1. CuPt-ordered Ga2PAs: GGA-PBEsol V/N 21 Å3/atom
2. Pd2Si in P6_3/mmc, No. 194, 6 GPa: r²SCAN lattice parameter a 4.142 angstrom, unit cell dimension c 5.538 angstrom, density ρ 9.722 g cm⁻³, mean NN distance 2.516 angstrom; vs experimental value: Pd2Si (P-62m) at ambient pressure: density 9.59 g/cm³